Simulation summary

Sn2Nb2O7 (C2/c)
functional: r2SCAN meta-GGA
volume: 15 Å³ per atom

TaNi2Te3 (P21/m)
functional: r2SCAN+rVV10
energy of formation: -0.4 eV per atom

ZrNbTe4 (Cmcm)
functional: r2SCAN+D4
calculated band gap: 0.0 eV

B₅AsP₄ (C222₁), (5 1 0) surface
functional: r2SCAN+rVV10
surface energy: 2.2 J/m²

Y6(NH2)2As5 (C2/m)
functional: r2SCAN+D4
energy of formation: -1.3 eV per atom

Ba₂La₂O₅ (P3̄m1)
functional: r2SCAN+rVV10
energy of formation: -3.2 eV per atom

K2TaNbO6 (Cm)
functional: the study of doping limits (r2SCAN, against HSE06's band edges)
p-type doping limit above the valence-band top: 1.04 eV
n-type doping limit below the conduction-band bottom: -0.87 eV

Ni₂Th₁₃O₂₄ (P4/mmm)
functional: r2SCAN meta-GGA
energy of formation: -3.9 eV per atom

Zn₂NiRe₂TeO₁₄ (P3̄1c)
functional: r2SCAN+rVV10
density: 6.06 g/cm³
energy above competing phases: 11 meV/atom
cohesive energy: 4.82 eV/atom

Ti28Au12Si2C21 (P-1)
functional: r2SCAN meta-GGA
volume: 13 Å³ per atom

Ba₃IF₅ (P4/nmm)
functional: r2SCAN meta-GGA
bulk modulus: 28 GPa

HoTaO4 (P2/c)
functional: HSE06 hybrid DFT
remark: 4f levels left out
calculated band gap: 5.7 eV

Cu₂Si₂O₅ (P1)
functional: r2SCAN+U+rVV10
share of the equilibrium shape on its main form of face: 73 %

Sr₂(SO₄)₂·H₂O (P3₁21)
functional: r2SCAN meta-GGA
density: 3.25 g/cm³
energy above competing phases: 16 meV/atom
cohesive energy: 4.78 eV/atom

ordered GeTe₀.₅Se₀.₅ (P6₃mc)
functional: HSE06 hybrid DFT
calculated least direct gap: 1.06 eV
calculated band gap with spin-orbit coupling: 0.48 eV

ThMnNi₄ (Cmmm), (1 1 0) surface
functional: RPBE
adsorption energy of N by RPBE: -1.40 eV

ScHfRe₃Al (P6₃mc)
functional: DFT (PBEsol)
bulk modulus: 215 GPa

ZnAl2Te4 (I-42m)
functional: derived from a search for surface states (r2SCAN)
remark: may differ on a face or cut of like energy
share of the crystal's semilocal gap that the face keeps: 78 %

Cs7Zn12InSe16 (P1)
functional: r2SCAN+rVV10
volume: 28 Å³ per atom

proustite silver thioarsenite
functional: r2SCAN+rVV10
net moment: 0.0 μB per atom

Ni3(O2)4 (R-3)
functional: r2SCAN meta-GGA
bulk modulus: 145 GPa

Lu₃ScO₆ (R3̄)
functional: HSE06 hybrid DFT
volume: 13 Å³ per atom

ordered Mg₀.₉₃₇₅Cd₀.₀₆₂₅O (Cmmm)
functional: HSE06 hybrid DFT
calculated band gap with spin-orbit coupling: 5.50 eV
density: 3.99 g/cm³
energy above competing phases: 23 meV/atom

K2NiF4-type Ca2GeO4 (I4/mmm)
functional: HSE06 hybrid DFT
calculated least direct gap: 5.61 eV

CsW9N12 (P-62m)
functional: r2SCAN meta-GGA
volume: 13 Å³ per atom

Nb₆HgAl (P4/nmm)
functional: r2SCAN meta-GGA
calculated band gap: 0.0 eV

ZnMoO4 (I-4)
functional: r2SCAN+U
density: 2.50 g/cm³
energy above competing phases: 47 meV/atom
experimental value: ZnMoO4 (P-1): density 4.34 g/cm³

SbSe₂ (C2/m)
functional: HSE06 hybrid DFT
calculated least direct gap: 1.33 eV
calculated band gap with spin-orbit coupling: 1.17 eV

BaGeSe2 (Pbcm)
functional: r2SCAN meta-GGA
net moment: 0.0 μB per atom

MnVO2 (R-3m)
functional: r2SCAN+U
bulk modulus: 173 GPa

La₂Th (P6/mmm), (101̄1) surface
functional: r2SCAN+rVV10
surface energy: 1.0 J/m²

Na₂GaF₅ (Cmcm)
functional: r2SCAN meta-GGA
shear modulus: 10 GPa
Young's modulus: 29 GPa